First-principles data

1. VRu2Zn (Fm-3m): r2SCAN+SOC (remark: doubtful: it includes the strain energy of another functional's geometry) formation energy from the elements -0.29 eV per atom
2. CsRbV₂N₄ (F4̄3m, no. 216): LDA formation energy from the elements -1.03 eV per atom
3. LaTaGe (P4/nmm): MACE-MPA-0 (machine-learned potential) formation energy from the elements -0.53 eV per atom
4. Ir3Si (I4/mcm): r2SCAN+SOC (remark: doubtful: it includes the strain energy of another functional's geometry) formation energy from the elements -0.37 eV per atom; vs lab value: formation enthalpy -36.7 kcal/mol (298 K)
5. Al₂GeTe (I4̄2d, no. 122): r2SCAN formation energy from the elements -0.27 eV per atom
6. RbNaCdSe₂ (Cccm, no. 66): LDA (remark: doubtful: it includes the strain energy of another functional's geometry) formation energy from the elements -0.93 eV per atom
7. Na₃GaI₄ (I4/mmm, no. 139): PBEsol formation energy from the elements -1.17 eV per atom
8. Co₂Pt₂PdNi (P4mm, no. 99): PET-OMat-S (machine-learned potential) formation energy from the elements -0.05 eV per atom
9. Sc₄C₂F (R3̄m, no. 166): r2SCAN formation energy from the elements -1.35 eV per atom
10. Tl₂HgGeTe₄ (I4̄2m, no. 121): HSE06 (remark: doubtful: it includes the strain energy of another functional's geometry) formation energy from the elements -0.26 eV per atom
11. Ti₂Ge (P6₃/mmc, no. 194): LDA (remark: doubtful: it includes the strain energy of another functional's geometry) formation energy from the elements -0.63 eV per atom
12. ScPd₂AgGa₂ (P3̄m1, no. 164): MACE-MPA-0 (machine-learned potential) formation energy from the elements -0.61 eV per atom